Relaxed structures from a DFT study of these cases:
- C on O's site with added H near the interface of amorphous Al2O3 on amorphous InGaZnO4
- C on O's site near the interface of amorphous Al2O3 on amorphous InGaZnO4

They can include metastable forms and reference structures, such as a clean host or a free molecule. Learned potentials proposed many of the starting structures, and made any amorphous part.

A periodic cell (Al52CGa20HIn20O157Zn20, charge +2, net moment 1 μB), relaxed in r2SCAN:
271
Lattice="11 0 0 0 11 0 0 0 25.6374" pbc="T T T"
Ga 8.261 3.704 0.301
O 7.58 9.453 0.286
O 0.251 9.905 0.291
In 2.555 3.91 0.504
Zn 6.865 0.216 0.593
Zn 3.558 0.478 0.65
O 5.692 7.175 0.694
Ga 5.676 5.267 1.043
O 8.972 5.29 1.028
In 10.943 6.116 1.083
In 3.539 7.476 1.122
O 1.369 7.696 1.141
In 9.41 9.049 1.138
O 5.864 3.169 1.19
O 3.833 5.343 1.366
O 3.085 2.152 1.605
O 9.003 2.625 1.62
O 3.339 9.752 1.563
Zn 10.911 2.859 1.682
O 0.373 0.944 1.783
Zn 1.476 9.619 1.863
O 5.709 0.208 2.217
O 0.869 4.458 2.173
O 9.75 7.44 2.55
Ga 5.774 2 2.552
O 8.849 10.388 2.747
O 6.426 5.484 2.824
Zn 8.535 5.693 2.885
O 4.343 7.728 3.116
Ga 10.425 0.235 3.183
Ga 2.837 1.936 3.387
In 4.385 9.887 3.398
Zn 8.748 2.761 3.517
O 0.517 9.688 3.577
O 1.281 6.727 3.778
O 7.074 1.888 3.889
O 4.586 2.605 3.879
Zn 4.977 4.617 3.891
Ga 1.361 4.857 3.921
In 6.197 7.305 4.017
Ga 10.887 7.901 3.956
O 2.987 0.287 4.135
O 1.65 2.933 4.316
O 9.218 4.456 4.254
O 9.989 1.458 4.45
In 7.62 10.895 4.508
O 3.227 5.103 4.576
Zn 3.074 7.083 4.553
O 6.074 9.39 4.64
O 8.004 6.959 4.956
Zn 1.761 10.097 5.092
O 3.194 8.829 5.341
Ga 5.714 2.288 5.46
O 6.191 4.1 5.465
Zn 10.974 2.732 5.556
O 0.692 4.724 5.773
O 5.196 6.736 5.842
O 10.744 8.011 5.758
In 8.192 5.041 5.923
O 8.937 10.171 5.953
O 6.617 0.875 6.181
In 2.641 3.85 6.211
O 4.122 2.319 6.604
In 8.776 8.205 6.607
In 4.883 8.637 6.568
Zn 0.251 6.345 6.676
O 1.123 10.535 6.881
Zn 5.506 5.219 6.987
O 1.358 2.383 7.073
O 9.638 2.414 7.178
Zn 2.715 0.847 7.257
O 9.351 6.237 7.335
In 10.042 0.225 7.36
O 4.28 10.457 7.598
O 1.714 7.165 7.692
O 6.865 8.759 7.665
O 7.242 4.583 7.833
O 3.836 4.672 7.881
Ga 1.121 8.886 7.861
In 6.399 10.902 8.005
O 10.323 9.032 8.406
In 7.972 2.645 8.498
Ga 4.334 2.863 8.45
O 8.331 0.341 8.689
O 5.967 1.948 8.708
In 0.152 3.039 8.676
O 4.404 7.859 8.706
Zn 3.039 6.344 8.85
Zn 8.517 5.619 9.019
O 3.048 1.639 9.17
Ga 3.894 9.603 9.248
O 2.082 9.622 9.339
O 10.858 1.008 9.366
O 9.4 3.923 9.605
In 6.364 7.943 9.626
O 1.537 4.061 9.856
Zn 1.59 0.335 9.96
O 8.427 7.373 10.005
Ga 10.116 8.166 10.045
O 5.554 10.014 10.053
O 4.467 3.42 10.333
O 6.372 5.925 10.371
O 0.357 6.967 10.471
In 9.255 0.379 10.622
Zn 5.836 1.787 10.635
O 7.81 1.936 10.714
Ga 2.681 2.846 10.74
O 3.491 6.192 10.838
Ga 4.997 5 11.152
O 9.908 9.555 11.319
O 1.835 1.395 11.524
In 0.902 5.337 11.483
In 9.022 3.255 11.685
Zn 7.78 6.604 11.777
Ga 3.986 7.619 11.913
O 3.331 9.369 11.857
O 5.794 8.061 12.089
O 5.095 1.172 12.209
Zn 5.143 10.275 12.175
O 10.866 3.724 12.314
O 2.57 3.945 12.407
O 8.369 4.99 12.506
O 9.902 1.187 12.632
Ga 0.755 1.299 12.983
C 5.284 4.257 13.026
H 2.128 3.358 13.071
O 8.305 7.976 13.125
Ga 9.812 9.074 13.118
Ga 2.161 9.27 13.296
O 0.529 8.324 13.436
Ga 5.66 2.336 13.504
O 3.275 7.164 13.517
Zn 3.49 5.197 13.624
O 0.756 5.64 13.658
O 7.538 2.607 13.751
O 6.077 4.988 13.844
Ga 6.646 8.421 13.786
O 1.425 10.858 13.906
O 6.21 10.197 13.951
Al 0.066 4.082 14.124
Al 7.906 4.411 14.098
O 1.084 2.61 14.214
O 9.501 10.13 14.578
In 9.088 1.291 14.739
Al 0.619 7.04 14.68
O 9.458 3.818 14.848
O 3.044 9.255 14.984
O 5.227 1.6 15.206
O 7.696 5.804 15.169
O 5.721 7.648 15.237
Al 3.606 7.569 15.394
Al 6.071 0.037 15.519
O 4.067 5.776 15.483
Al 5.883 5.771 15.613
O 10.197 7.37 15.648
Al 1.948 10.508 15.667
O 3.043 3.511 15.771
O 1.93 6.853 15.794
Al 1.382 2.57 16.044
O 0.654 4.325 16.034
Al 9.825 9.137 16.041
O 7.687 0.482 16.12
Al 2.405 5.131 16.194
O 2.285 1.089 16.256
O 10.528 1.941 16.338
Al 8.683 6.669 16.311
Al 4.576 2.846 16.361
O 8.188 8.439 16.41
O 0.47 9.759 16.371
O 5.828 4.146 16.535
Al 9.812 3.61 16.707
O 5.483 9.847 16.707
Al 6.492 8.313 16.922
O 8.084 2.885 17.243
O 8.993 5.189 17.265
O 6.715 6.457 17.345
O 3.934 7.759 17.302
Al 7.269 4.431 17.564
O 2.723 10.228 17.613
Al 7.855 1.216 17.744
O 4.315 2.041 17.885
O 2.493 5.265 17.931
Al 4.2 9.404 17.856
O 1.526 2.636 18.026
Al 2.641 1.133 18.115
Al 0.975 9.637 18.085
Al 2.735 6.946 18.379
O 10.333 3.535 18.513
O 6.464 0.578 18.628
O 1.372 8.01 18.579
O 10.194 9.152 18.562
O 9.315 0.84 18.683
Al 10.89 1.824 18.691
Al 1.135 4.341 18.719
O 6.664 8.564 18.699
O 0.886 0.26 18.827
O 0.106 5.794 18.923
Al 7.167 6.848 19.149
Al 9.43 5.101 19.21
O 7.422 4.805 19.299
O 8.918 6.91 19.282
Al 10.69 7.496 19.294
Al 5.122 1.586 19.45
O 4.512 9.412 19.639
Al 9.456 10.348 19.644
O 3.354 0.955 19.828
Al 6.35 10.026 19.806
O 3.45 6.781 19.975
O 5.989 2.856 20.439
O 1.87 4.257 20.385
O 5.938 6.448 20.371
O 0.44 1.952 20.452
O 7.972 10.211 20.495
Al 0.949 0.228 20.733
Al 6.146 4.672 20.79
Al 4.819 7.812 20.772
O 5.552 0.416 20.869
O 9.738 4.764 20.933
O 2.064 9.811 20.854
Al 3.741 10.558 20.927
O 0.089 7.532 21.021
Al 2.936 5.509 21.089
O 10.414 10.416 21.082
Al 1.28 3.014 21.518
O 6.169 8.845 21.456
O 4.368 4.607 21.644
Al 6.588 1.709 21.811
Al 0.025 5.825 21.821
Al 1.657 8.211 21.799
O 3.588 8.246 22.044
Al 7.588 9.644 22.129
O 8.265 2.355 22.234
O 1.79 6.3 22.169
O 7.186 4.875 22.3
Al 8.877 4.21 22.396
O 0.978 0.517 22.534
O 2.678 2.484 22.529
O 0.361 3.968 22.642
O 3.846 10.959 22.738
Al 4.133 3.405 22.929
Al 10.588 10.267 22.881
O 6.979 0.124 22.998
O 9.043 9.087 22.985
O 5.605 2.442 23.116
O 9.761 5.959 23.099
Al 2.45 0.869 23.325
O 0.763 8.905 23.294
O 5.015 6.437 23.638
Al 6.572 5.758 23.717
Al 4.128 7.903 23.669
Al 5.334 10.817 23.701
Al 9.253 7.479 23.776
Al 8.686 1.711 23.854
O 9.982 0.524 24.195
O 9.287 3.53 24.214
O 7.563 7.165 24.218
Al 0.075 3.9 24.347
O 5.358 9.125 24.264
O 4.052 3.488 24.7
O 2.811 8.035 24.792
O 2.115 0.511 24.975
Al 5.696 2.638 25.011
Al 1.034 8.413 25.029
O 6.662 4.585 25.096
O 5.164 0.811 25.17
O 7.478 1.927 25.158
O 1.016 5.114 25.187
O 10.255 7.675 25.233
Al 6.544 8.215 25.231
O 0.546 2.558 25.387
Al 0.418 0.728 25.541

A periodic cell (Al52CGa20HIn20O157Zn20, charge +3), relaxed in r2SCAN:
271
Lattice="11 0 0 0 11 0 0 0 25.6374" pbc="T T T"
Ga 8.248 3.733 0.31
O 7.573 9.463 0.293
O 0.232 9.906 0.295
Zn 6.919 0.26 0.518
In 2.542 3.91 0.543
Zn 3.535 0.515 0.599
O 5.63 7.243 0.752
Ga 5.66 5.311 1.04
O 8.944 5.314 1.045
In 10.925 6.114 1.122
O 5.863 3.204 1.19
In 3.479 7.478 1.18
O 1.337 7.713 1.171
In 9.397 9.042 1.157
O 3.821 5.352 1.417
O 3.343 9.774 1.504
O 3.069 2.131 1.633
O 8.99 2.62 1.602
Zn 10.902 2.84 1.696
O 0.376 0.924 1.799
Zn 1.473 9.644 1.868
O 5.814 0.253 2.162
O 0.86 4.436 2.203
Ga 5.82 2.036 2.548
O 9.744 7.448 2.582
O 6.369 5.556 2.829
O 8.858 10.364 2.786
Zn 8.476 5.762 2.89
Ga 10.434 0.212 3.208
In 4.521 9.966 3.222
O 4.17 7.831 3.293
Ga 2.855 1.874 3.42
Zn 8.779 2.777 3.506
O 0.543 9.671 3.613
Zn 4.905 4.613 3.835
O 1.267 6.713 3.79
O 7.093 1.914 3.9
O 4.591 2.568 3.871
Ga 1.331 4.838 3.952
Ga 10.883 7.885 4.002
O 3.073 0.184 4.147
In 6.092 7.319 4.086
O 9.208 4.495 4.205
O 9.981 1.456 4.444
O 1.671 2.873 4.351
In 7.647 10.917 4.544
O 3.19 5.098 4.591
Zn 2.968 7.088 4.739
O 5.999 9.438 4.678
O 7.934 6.974 4.954
Zn 1.824 10.056 5.096
O 6.125 4.16 5.393
Ga 5.749 2.324 5.457
Zn 0.014 2.657 5.593
O 0.672 4.688 5.791
O 10.751 7.93 5.817
In 8.162 5.027 5.865
O 5.099 6.751 5.903
O 8.932 10.13 5.974
O 2.715 8.556 6.056
O 6.718 0.961 6.218
In 2.664 3.837 6.218
O 4.157 2.3 6.596
In 8.744 8.175 6.622
In 4.805 8.619 6.676
Zn 0.154 6.24 6.794
O 1.117 10.587 6.847
Zn 5.524 5.201 7.023
O 1.419 2.401 7.125
O 9.721 2.314 7.181
Zn 2.709 0.825 7.285
In 10.094 0.136 7.396
O 9.225 6.216 7.364
Ga 1.283 8.781 7.637
O 4.316 10.472 7.616
O 7.259 4.382 7.691
O 6.824 8.747 7.697
O 3.844 4.644 7.883
In 6.436 10.871 7.977
O 1.437 6.96 8.104
O 10.424 8.992 8.346
In 8.024 2.543 8.426
Ga 4.375 2.8 8.433
O 8.367 0.28 8.709
O 6.01 1.885 8.715
In 0.185 3.026 8.689
Zn 3.114 6.313 8.801
O 4.36 7.892 8.818
Zn 8.249 5.568 8.995
O 3.095 1.579 9.193
O 2.082 9.602 9.257
Ga 3.894 9.661 9.307
O 10.878 1.024 9.423
O 9.405 3.921 9.538
In 6.372 7.961 9.724
O 6.234 5.84 9.756
O 1.601 4.006 9.922
Ga 10.122 8.174 9.944
Zn 1.587 0.288 9.957
O 8.395 7.398 9.985
O 5.553 10.072 10.115
O 4.521 3.382 10.278
In 9.277 0.368 10.642
Zn 5.905 1.738 10.618
O 7.87 1.928 10.749
Ga 2.784 2.785 10.77
Ga 5.134 5.005 10.919
O 3.431 6.143 10.926
O 10.684 6.813 11.05
O 9.985 9.557 11.281
In 1.119 5.401 11.408
O 1.89 1.36 11.535
In 9.173 3.269 11.575
Zn 8.742 6.555 11.779
O 3.375 9.395 11.841
Ga 4.017 7.628 11.898
O 5.835 7.906 11.98
O 5.161 1.265 12.243
Zn 5.141 10.358 12.171
O 10.895 3.966 12.324
O 8.104 4.867 12.37
O 2.912 3.834 12.513
O 9.979 1.265 12.634
C 5.505 4.366 12.83
Ga 0.833 1.278 13.003
O 8.411 7.941 13.121
Ga 9.912 9.06 13.074
H 2.457 3.25 13.169
Ga 2.256 9.257 13.338
O 0.609 8.313 13.439
Ga 5.794 2.396 13.521
O 3.292 7.331 13.545
O 5.493 5.286 13.679
Zn 3.204 5.381 13.705
O 1.115 5.63 13.694
Ga 6.67 8.318 13.656
O 7.638 2.605 13.87
O 6.229 10.119 13.87
O 1.443 10.832 13.928
Al 8.084 4.342 14.044
Al 0.223 4.126 14.105
O 1.172 2.63 14.183
O 9.547 10.098 14.534
In 9.152 1.207 14.734
Al 0.685 7.049 14.689
O 9.606 4.014 14.801
O 7.543 5.711 14.989
O 3.096 9.32 15.044
O 5.254 1.593 15.162
O 5.722 7.65 15.186
Al 6.082 10.996 15.441
O 3.999 5.833 15.543
O 10.161 7.294 15.515
Al 3.618 7.637 15.457
Al 5.798 5.782 15.621
Al 1.942 10.511 15.701
O 3.062 3.531 15.788
O 1.925 6.924 15.877
Al 1.406 2.592 16.037
O 0.708 4.35 16.039
Al 9.828 9.073 15.987
O 7.695 0.425 16.08
Al 8.606 6.607 16.141
O 10.527 1.984 16.229
O 2.276 1.102 16.266
Al 4.573 2.811 16.341
Al 2.413 5.156 16.255
O 8.186 8.383 16.324
O 0.457 9.721 16.368
O 5.812 4.13 16.458
Al 9.825 3.635 16.665
O 5.48 9.853 16.663
Al 6.491 8.322 16.869
O 8.081 2.861 17.161
O 8.94 5.189 17.161
O 6.695 6.447 17.256
O 3.954 7.786 17.334
Al 7.256 4.393 17.511
O 2.708 10.237 17.625
Al 7.846 1.195 17.697
O 4.31 2.033 17.875
Al 4.211 9.442 17.853
O 1.498 2.649 18.03
O 2.497 5.284 17.982
Al 2.622 1.143 18.128
Al 0.951 9.638 18.097
Al 2.731 6.979 18.399
O 10.292 3.541 18.477
O 6.459 0.579 18.605
O 1.354 8.018 18.595
O 6.664 8.567 18.647
O 10.172 9.151 18.561
O 9.309 0.847 18.652
Al 10.87 1.845 18.729
Al 1.115 4.362 18.727
O 0.866 0.274 18.828
O 0.062 5.798 18.87
Al 7.146 6.844 19.098
O 7.405 4.797 19.239
Al 9.395 5.106 19.199
O 8.889 6.901 19.275
Al 10.66 7.495 19.286
Al 5.121 1.59 19.444
O 4.514 9.427 19.634
Al 9.443 10.358 19.634
O 3.343 0.972 19.829
Al 6.347 10.024 19.791
O 3.426 6.809 20
O 5.917 6.448 20.322
O 5.975 2.87 20.431
O 1.824 4.287 20.401
O 0.419 1.968 20.465
O 7.962 10.22 20.484
Al 0.936 0.235 20.737
Al 6.12 4.682 20.779
Al 4.809 7.817 20.78
O 5.549 0.427 20.855
O 9.729 4.768 20.92
O 2.055 9.821 20.851
Al 3.734 10.571 20.923
O 0.079 7.527 21.009
Al 2.91 5.529 21.102
O 10.399 10.425 21.077
O 6.17 8.839 21.439
Al 1.251 3.036 21.535
O 4.346 4.628 21.646
Al 6.572 1.726 21.816
Al 0.005 5.841 21.829
Al 1.643 8.221 21.801
O 3.58 8.262 22.058
Al 7.574 9.656 22.122
O 8.251 2.381 22.237
O 1.771 6.316 22.192
O 7.166 4.904 22.286
Al 8.862 4.243 22.395
O 0.957 0.53 22.529
O 2.653 2.508 22.538
O 0.334 3.99 22.662
O 3.832 10.983 22.728
Al 4.109 3.432 22.94
Al 10.569 10.274 22.88
O 6.951 0.133 22.988
O 9.024 9.099 22.988
O 5.588 2.48 23.113
O 9.719 5.98 23.085
Al 2.43 0.884 23.314
O 0.744 8.913 23.295
Al 6.556 5.78 23.711
O 4.994 6.449 23.667
Al 4.096 7.91 23.692
Al 5.312 10.827 23.697
Al 9.224 7.494 23.792
Al 8.693 1.752 23.853
O 9.966 0.54 24.196
O 9.275 3.557 24.226
O 7.533 7.184 24.246
O 5.329 9.141 24.27
Al 0.066 3.908 24.371
O 4.028 3.505 24.717
O 2.779 8.02 24.817
O 2.086 0.517 24.959
Al 5.68 2.664 25.007
Al 1.007 8.413 25.035
O 7.465 1.957 25.14
O 6.644 4.621 25.101
O 5.153 0.838 25.156
O 1.001 5.117 25.225
O 10.238 7.67 25.244
Al 6.508 8.239 25.252
O 0.529 2.557 25.404
Al 0.396 0.726 25.542

A periodic cell (Al52CGa20HIn20O157Zn20, charge +5), relaxed in r2SCAN:
271
Lattice="11 0 0 0 11 0 0 0 25.6374" pbc="T T T"
O 0.242 9.864 0.242
Ga 8.261 3.712 0.275
O 7.516 9.432 0.261
In 2.558 3.886 0.45
Zn 6.897 0.214 0.697
Zn 3.515 0.479 0.679
O 5.622 7.153 0.677
In 10.879 6.086 1.034
In 9.369 9.049 1.029
Ga 5.643 5.264 1.067
O 8.938 5.265 1.122
In 3.522 7.461 1.15
O 5.778 3.212 1.163
O 1.339 7.644 1.206
O 3.779 5.314 1.423
O 9.053 2.624 1.583
Zn 10.94 2.832 1.583
O 0.39 0.922 1.735
O 3.065 2.127 1.742
O 3.257 9.839 1.73
Zn 1.39 9.597 1.833
O 0.963 4.402 2.069
O 5.729 0.253 2.404
O 8.712 10.573 2.446
Ga 5.572 2.091 2.529
O 9.646 7.47 2.514
O 6.369 5.58 2.864
Zn 8.379 5.864 2.909
Ga 10.284 0.295 3.04
O 4.207 7.7 3.186
Zn 8.685 2.903 3.412
Ga 2.744 1.995 3.527
O 0.301 9.677 3.472
In 4.176 9.901 3.591
Ga 1.627 4.853 3.68
O 6.992 2.152 3.761
O 4.485 2.722 3.932
Zn 4.982 4.712 3.936
O 1.027 6.559 4.02
Ga 10.703 7.885 3.954
In 7.31 10.935 4.078
In 5.971 7.381 4.319
O 10.005 1.513 4.393
O 9.337 4.476 4.356
O 2.821 0.44 4.512
O 1.567 3.113 4.503
Zn 2.863 7.134 4.477
O 5.926 9.458 4.607
O 3.217 5.177 4.65
O 7.903 6.962 4.924
Zn 1.376 10.033 5.048
O 2.911 8.89 5.249
Zn 10.71 3.374 5.344
Ga 5.819 2.477 5.412
O 6.16 4.308 5.53
O 8.695 10.099 5.485
O 10.674 8.145 5.756
O 6.789 1.018 5.941
In 8.151 5.107 5.948
O 5.021 6.903 6.198
In 9.729 0.643 6.379
In 2.723 3.84 6.352
In 8.649 8.3 6.541
Zn 2.926 0.773 6.607
O 4.285 2.266 6.559
O 0.784 4.684 6.653
O 0.72 10.808 6.688
Zn 0.321 6.566 6.761
O 9.806 2.686 6.978
In 3.848 8.351 7.053
O 9.344 6.407 7.314
Zn 5.61 5.437 7.405
O 4.245 10.445 7.483
In 6.448 10.83 7.547
O 1.699 7.8 7.697
O 1.996 2.206 7.757
O 7.381 4.526 7.845
O 6.994 8.831 7.84
O 3.98 4.435 7.91
Ga 0.796 9.433 7.917
O 8.494 0.52 8.158
In 8.128 2.644 8.445
In 0.374 3.449 8.448
Ga 4.415 2.564 8.486
O 6.145 1.79 8.638
O 10.088 9.239 8.655
Zn 8.595 5.628 8.945
O 4.019 8.37 9.214
O 1.884 10.064 9.327
O 5.447 6.087 9.352
Ga 3.863 10.248 9.397
O 9.554 4.02 9.492
Zn 1.632 1.032 9.629
O 3.715 1.11 9.647
In 6.211 8.007 9.624
O 1.799 4.539 9.658
Ga 3.787 5.121 9.689
Zn 2.131 7.807 9.686
O 10.808 1.655 9.798
In 9.48 0.07 9.96
O 8.286 7.153 10.143
Ga 9.889 8.121 10.133
O 4.448 3.46 10.248
O 5.716 10.164 10.234
O 0.41 7.2 10.448
Zn 6.295 1.076 10.458
O 8.121 1.597 10.72
O 3.082 6.372 10.989
Ga 3.644 2.206 11.309
In 9.617 2.933 11.339
In 1.035 5.448 11.344
O 9.723 9.529 11.366
O 1.996 1.562 11.569
Zn 7.894 6.385 11.923
Ga 4.154 7.557 11.917
O 3.463 9.341 11.865
O 5.989 7.715 12.009
O 5.116 1.248 12.125
O 8.259 4.56 12.232
Zn 5.167 10.253 12.234
O 0.058 3.943 12.301
O 3.731 3.825 12.791
O 10.105 1.295 12.895
H 7.868 2.04 12.874
Ga 0.981 1.296 13.042
O 8.426 7.8 13.197
Ga 9.887 9.013 13.153
C 4.937 3.865 13.27
O 0.621 8.255 13.406
Ga 2.315 9.181 13.355
O 5.479 4.961 13.525
O 3.375 7.361 13.56
Ga 5.672 2.107 13.668
O 7.554 2.385 13.735
Zn 3.116 5.469 13.688
O 1.133 5.602 13.682
Ga 6.735 8.303 13.742
Al 8.154 4.216 13.921
O 6.274 10.108 13.879
O 1.566 10.796 13.919
Al 0.29 4.045 14.119
O 1.241 2.589 14.278
Al 0.719 7.024 14.706
O 9.595 9.92 14.695
O 9.621 3.782 14.761
In 9.476 1 14.903
O 7.587 5.582 14.886
O 3.201 9.281 15.059
O 5.771 7.558 15.175
O 5.265 1.398 15.293
O 4.061 5.768 15.502
Al 3.694 7.589 15.475
Al 6.199 10.872 15.533
Al 5.849 5.67 15.583
O 10.234 7.205 15.592
Al 2.057 10.474 15.698
O 1.998 6.873 15.848
O 3.125 3.481 15.879
O 0.734 4.315 16.041
O 7.802 0.378 16.095
Al 1.502 2.556 16.09
Al 8.647 6.502 16.067
Al 9.91 8.947 16.229
O 2.367 1.053 16.302
Al 2.475 5.112 16.265
O 8.203 8.248 16.319
O 0.593 9.646 16.346
O 10.651 1.904 16.41
Al 4.606 2.733 16.417
O 5.881 4.008 16.396
Al 9.875 3.569 16.677
O 5.574 9.719 16.689
Al 6.533 8.17 16.903
O 8.968 5.107 17.108
O 8.129 2.787 17.172
O 6.705 6.307 17.221
O 4.01 7.708 17.35
Al 7.296 4.322 17.493
Al 7.885 1.135 17.73
O 2.813 10.181 17.653
O 4.366 1.981 17.947
Al 4.295 9.357 17.883
O 2.542 5.242 17.99
O 1.574 2.603 18.061
Al 1.076 9.585 18.067
Al 2.686 1.083 18.17
Al 2.781 6.922 18.428
O 10.167 9.074 18.367
O 10.334 3.486 18.485
O 6.492 0.483 18.604
O 9.352 0.765 18.65
O 1.391 7.962 18.598
Al 10.915 1.774 18.664
Al 1.164 4.302 18.729
O 6.7 8.438 18.668
O 0.918 0.2 18.799
O 0.102 5.73 18.846
Al 7.189 6.725 19.116
O 7.443 4.729 19.224
Al 9.441 5.03 19.19
O 8.933 6.827 19.245
Al 10.697 7.413 19.241
Al 5.169 1.498 19.488
Al 9.485 10.257 19.58
O 4.574 9.343 19.657
Al 6.397 9.922 19.806
O 3.391 0.885 19.875
O 3.466 6.746 20.029
O 5.953 6.358 20.34
O 0.452 1.885 20.433
O 1.851 4.233 20.406
O 6.023 2.788 20.456
O 8.02 10.121 20.472
Al 0.981 0.166 20.708
Al 6.144 4.598 20.793
Al 4.861 7.736 20.809
O 2.092 9.751 20.834
O 5.618 0.336 20.878
O 9.739 4.716 20.911
O 0.103 7.462 20.97
O 10.464 10.301 21.01
Al 3.778 10.468 20.958
Al 2.941 5.459 21.118
Al 1.266 2.96 21.506
O 6.225 8.758 21.458
O 4.375 4.539 21.646
Al 6.614 1.648 21.83
Al 0.03 5.778 21.803
Al 1.669 8.156 21.767
O 3.608 8.244 22.05
Al 7.609 9.606 22.127
O 1.794 6.267 22.187
O 8.275 2.317 22.255
O 7.185 4.826 22.297
Al 8.883 4.169 22.384
O 0.977 0.444 22.517
O 2.658 2.432 22.526
O 0.339 3.921 22.617
Al 10.601 10.201 22.835
O 3.877 10.935 22.754
Al 4.129 3.326 22.912
O 7.008 0.083 23.026
O 9.067 9.052 22.977
O 5.597 2.357 23.135
O 9.755 5.913 23.078
Al 2.452 0.812 23.305
O 0.771 8.838 23.269
O 5.011 6.427 23.613
Al 6.564 5.732 23.7
Al 9.243 7.433 23.745
Al 4.111 7.89 23.682
Al 5.351 10.812 23.751
Al 8.672 1.664 23.873
O 9.991 0.494 24.186
O 9.293 3.503 24.236
O 7.557 7.138 24.219
Al 0.077 3.876 24.317
O 5.328 9.11 24.272
O 4.043 3.445 24.685
O 2.806 8.025 24.842
O 2.131 0.468 24.967
Al 5.695 2.612 25.016
Al 1.024 8.366 25.004
O 6.665 4.585 25.102
O 7.471 1.92 25.191
O 0.984 5.111 25.159
O 10.247 7.631 25.211
Al 6.505 8.179 25.214
O 5.171 0.779 25.26
O 0.613 2.536 25.339
Al 0.421 0.692 25.477
